According to GGA-PBEsol, polar o-phase HfO₂ (Pca2_1) doped with Y on 6.25% of cation sites, with 1.56% of the O sites vacant for charge compensation and a further 1.56% vacant uncompensated (no applied stress, random alloy modelled by one Hf₃₀Y₂O₆₂ SQS, single-domain, axis convention: 1 the longest axis, 3 parallel to P on the fluorite-referenced branch) (remark: not checked against measurements) has a piezoelectric constant e33 of -1.34 C/m², a piezoelectric constant e31 of -1.21 C/m², a piezoelectric constant e32 of -1.27 C/m², a piezoelectric constant e15 of -0.16 C/m² and a piezoelectric constant e24 of 0.69 C/m². At the LDA level, wurtzite GaN with Yb on 8.33% of the cation sites (stress-free, one quasi-random Ga44Yb4N48 cell, single domain) (remark: not checked against measurements) shows a piezoelectric constant e33 of 1.10 C/m², a piezoelectric constant e31 of -0.52 C/m², a piezoelectric constant e15 of -0.31 C/m² and a piezoelectric constant e31,f of a clamped film of -0.88 C/m². At the r2SCAN+rVV10 level, Gd-substituted wurtzite AlN (16.7% cation-site substitution) ((0001) film, -2% epitaxial strain, one Al₄₀Gd₈N₄₈ SQS supercell, single-domain state) (remark: not checked against measurements) shows a piezoelectric constant e33 of 1.19 C/m², a piezoelectric constant e31 of -0.75 C/m², a piezoelectric constant e15 of -0.58 C/m² and a piezoelectric constant e31,f of a clamped film of -1.18 C/m². According to r²SCAN, Ce-doped polar orthorhombic HfO₂ (Pca2₁) with Ce on 6.25% of cation sites ((001) film, -1% biaxial strain, Hf₃₀Ce₂O₆₄ SQS cell, single domain, axis 1 = long axis, axis 3 ∥ P (fluorite reference)) (remark: not checked against measurements) has a piezoelectric constant e33 of -1.04 C/m², a piezoelectric constant e31 of -1.34 C/m², a piezoelectric constant e32 of -1.41 C/m², a piezoelectric constant e15 of -0.13 C/m² and a piezoelectric constant e24 of 0.70 C/m². According to LDA, HfO₂:Nd (Pca2₁, 6.25% cation-site substitution, 1.56% of O sites vacant for charge balance) ((001) film, +2% biaxial strain, Hf₃₀Nd₂O₆₃ SQS cell, single domain, axis 1 = long axis, axis 3 ∥ P (fluorite reference)) (remark: not checked against measurements) has a piezoelectric constant e33 of -2.05 C/m², a piezoelectric constant e31 of -2.21 C/m², a piezoelectric constant e32 of -1.65 C/m², a piezoelectric constant e15 of -0.45 C/m² and a piezoelectric constant e24 of 0.50 C/m². At the GGA-PBEsol level, Zn-doped wurtzite GaN with 18.8% cation substitution and compensating N vacancies on 6.25% of N sites (fully relaxed, single Ga₃₉Zn₉N₄₅ SQS, single domain) (remark: not checked against measurements; the gap is narrow, which makes responses unsure) shows a piezoelectric constant e33 of 0.80 C/m², a piezoelectric constant e31 of -0.45 C/m², a piezoelectric constant e15 of -0.28 C/m² and a piezoelectric constant e31,f of a clamped film of -0.68 C/m². According to LDA, HfO₂:Bi (Pca2₁, 6.25% cation-site substitution, 1.56% of O sites vacant for charge balance) (no applied stress, random alloy modelled by one Hf₃₀Bi₂O₆₃ SQS, single-domain, axis convention: 1 the longest axis, 3 parallel to P on the fluorite-referenced branch) (remark: not checked against measurements) has a piezoelectric constant e33 of -1.40 C/m², a piezoelectric constant e31 of -1.40 C/m², a piezoelectric constant e32 of -1.43 C/m², a piezoelectric constant e15 of -0.21 C/m² and a piezoelectric constant e24 of 0.66 C/m². According to r2SCAN+rVV10, Zn/Zr co-substituted wurtzite AlN with cation-site fractions of 16.7% Zn and 16.7% Zr (fully relaxed, single Al₃₂Zn₈Zr₈N₄₈ SQS, single domain) (remark: not checked against measurements) has a piezoelectric constant e33 of 2.09 C/m², a piezoelectric constant e31 of -0.68 C/m², a piezoelectric constant e15 of -0.33 C/m² and a piezoelectric constant e31,f of a clamped film of -1.65 C/m². At the GGA-PBEsol level, polar orthorhombic (Pca21) ZrO2 with Y on 6.25% of the cation sites and compensating vacancies on 1.56% of the O sites ((001) film at -2% biaxial strain, one quasi-random Zr30Y2O63 cell, single domain, axis 1 the long one and 3 along the polarization as counted from fluorite) (remark: not checked against measurements; functionals disagree widely) shows a piezoelectric constant e33 of -0.82 C/m². At the GGA-PBEsol level, Hf₀.₅Zr₀.₅O₂:Ca (Pca2₁, 3.12% cation-site substitution, 1.56% of O sites vacant for charge balance) ((111) film, +3% biaxial strain, Zr₁₆Hf₁₅CaO₆₃ SQS cell, single domain, axis 1 = long axis, axis 3 ∥ P (fluorite reference)) (remark: not checked against measurements) shows a piezoelectric constant e33 of -1.22 C/m², a piezoelectric constant e31 of -2.49 C/m², a piezoelectric constant e32 of -1.95 C/m², a piezoelectric constant e15 of -0.38 C/m² and a piezoelectric constant e24 of 0.90 C/m². According to HSE, wurtzite Al0.67Sc0.33N with Ti on 4.17% of the cation sites and C on 4.17% of the anion sites (stress-free, one quasi-random Al30Sc16Ti2C2N46 cell, single domain) (remark: not checked against measurements) has a piezoelectric constant e33 of 2.70 C/m², a piezoelectric constant e31 of -0.72 C/m², a piezoelectric constant e15 of -0.20 C/m² and a piezoelectric constant e31,f of a clamped film of -2.55 C/m². At the r²SCAN level, wurtzite AlN with Zn on 8.33% of the cation sites and Hf on 8.33% of the cation sites ((0001) film at +1% biaxial strain, one quasi-random Al40Zn4Hf4N48 cell, single domain) (remark: not checked against measurements) shows a piezoelectric constant e33 of 1.91 C/m², a piezoelectric constant e31 of -0.57 C/m², a piezoelectric constant e15 of -0.22 C/m² and a piezoelectric constant e31,f of a clamped film of -1.29 C/m². At the r²SCAN level, In-substituted wurtzite GaN (4.17% cation-site substitution) (fully relaxed, single Ga₄₆In₂N₄₈ SQS, single domain) (remark: not checked against measurements) shows a piezoelectric constant e33 of 0.75 C/m², a piezoelectric constant e31 of -0.42 C/m², a piezoelectric constant e15 of -0.29 C/m² and a piezoelectric constant e31,f of a clamped film of -0.60 C/m². At the r2SCAN+rVV10 level, Zn/Zr co-substituted wurtzite AlN with cation-site fractions of 16.7% Zn and 16.7% Zr ((0001) film, -1% epitaxial strain, one Al₃₂Zn₈Zr₈N₄₈ SQS supercell, single-domain state) (remark: not checked against measurements) shows a piezoelectric constant e33 of 1.82 C/m², a piezoelectric constant e31 of -0.73 C/m², a piezoelectric constant e15 of -0.41 C/m² and a piezoelectric constant e31,f of a clamped film of -1.53 C/m². According to r²SCAN, wurtzite Al0.75Sc0.25N with La on 16.7% of the cation sites ((0001) film at +1% biaxial strain, one quasi-random Al28Sc12La8N48 cell, single domain) (remark: not checked against measurements) has a piezoelectric constant e33 of 2.18 C/m², a piezoelectric constant e31 of -0.58 C/m², a piezoelectric constant e15 of -0.45 C/m² and a piezoelectric constant e31,f of a clamped film of -1.78 C/m². At the r2SCAN+rVV10 level, Ca-substituted wurtzite ZnO (8.33% cation-site substitution) ((0001) film, -3% epitaxial strain, one Zn₄₄Ca₄O₄₈ SQS supercell, single-domain state) (remark: not checked against measurements) shows a piezoelectric constant e33 of 1.02 C/m², a piezoelectric constant e31 of -0.80 C/m², a piezoelectric constant e15 of -0.66 C/m² and a piezoelectric constant e31,f of a clamped film of -1.32 C/m². According to r2SCAN+rVV10, polar orthorhombic ZrO₂ (Pca2₁) with N on 6.25% of anion sites, charge-compensated by vacancies on 3.12% of O sites (no applied stress, Zr₃₂O₅₈N₄ model cell, single-domain crystal, axis convention: 1 the longest axis, 3 parallel to P on the fluorite-referenced branch) (remark: not checked against measurements; the polar phase is strongly distorted; a more distorted form of the stress-free polar phase is lower) has a piezoelectric constant e33 of -0.40 C/m², a piezoelectric constant e31 of -0.49 C/m², a piezoelectric constant e32 of -0.93 C/m², a piezoelectric constant e15 of 0.10 C/m² and a piezoelectric constant e24 of 1.02 C/m². According to HSE, Y-substituted wurtzite Al₀.₇₅Sc₀.₂₅N (8.33% cation-site substitution) (fully relaxed, single Al₃₂Sc₁₂Y₄N₄₈ SQS, single domain) (remark: not checked against measurements) has a piezoelectric constant e33 of 2.40 C/m², a piezoelectric constant e31 of -0.73 C/m², a piezoelectric constant e15 of -0.29 C/m² and a piezoelectric constant e31,f of a clamped film of -2.13 C/m². According to LDA, La-substituted wurtzite Al₀.₇₅Sc₀.₂₅N (8.33% cation-site substitution) ((0001) film, +1% epitaxial strain, one Al₃₂Sc₁₂La₄N₄₈ SQS supercell, single-domain state) (remark: not checked against measurements) has a piezoelectric constant e33 of 2.80 C/m², a piezoelectric constant e31 of -0.69 C/m², a piezoelectric constant e15 of -0.40 C/m² and a piezoelectric constant e31,f of a clamped film of -2.40 C/m². According to r2SCAN+rVV10, polar orthorhombic (Pca21) Hf0.5Zr0.5O2 with Mo on 12.5% of the cation sites and compensating vacancies on 6.25% of the cation sites (stress-free, one quasi-random Zr14Hf12Mo4O64 cell, single domain, axis 1 the long one and 3 along the polarization as counted from fluorite) (remark: not checked against measurements; functionals disagree widely) has a piezoelectric constant e33 of -1.21 C/m². At the r²SCAN level, polar orthorhombic (Pca21) HfO2 with La on 6.25% of the cation sites, Gd on 6.25% of the cation sites and compensating vacancies on 3.12% of the O sites (stress-free, one quasi-random Hf28La2Gd2O62 cell, single domain, axis 1 the long one and 3 along the polarization as counted from fluorite) (remark: not checked against measurements) shows a piezoelectric constant e33 of -0.76 C/m², a piezoelectric constant e31 of -0.51 C/m², a piezoelectric constant e32 of -0.91 C/m², a piezoelectric constant e15 of 0.01 C/m² and a piezoelectric constant e24 of 0.79 C/m². According to r²SCAN, polar orthorhombic (Pca21) HfO2 with Ti on 12.5% of the cation sites ((001) film at -2% biaxial strain, one quasi-random Hf28Ti4O64 cell, single domain, axis 1 the long one and 3 along the polarization as counted from fluorite) (remark: not checked against measurements) has a piezoelectric constant e33 of -0.69 C/m², a piezoelectric constant e31 of -1.74 C/m², a piezoelectric constant e32 of -1.81 C/m², a piezoelectric constant e15 of -0.24 C/m² and a piezoelectric constant e24 of 0.88 C/m². According to r2SCAN+rVV10, HfO₂:Co (Pca2₁, 9.38% cation-site substitution, 4.69% of O sites vacant for charge balance) (no applied stress, random alloy modelled by one Hf₂₉Co₃O₆₁ SQS, single-domain, axis convention: 1 the longest axis, 3 parallel to P on the fluorite-referenced branch) (remark: not checked against measurements) has a piezoelectric constant e33 of -0.98 C/m², a piezoelectric constant e31 of -0.31 C/m², a piezoelectric constant e32 of -1.01 C/m², a piezoelectric constant e15 of 0.15 C/m² and a piezoelectric constant e24 of 0.83 C/m². According to HSE, La-substituted wurtzite GaN (25% cation-site substitution) (fully relaxed, single Ga₃₆La₁₂N₄₈ SQS, single domain) (remark: not checked against measurements) has a piezoelectric constant e33 of 0.97 C/m², a piezoelectric constant e31 of -0.66 C/m², a piezoelectric constant e15 of -0.48 C/m² and a piezoelectric constant e31,f of a clamped film of -1.05 C/m².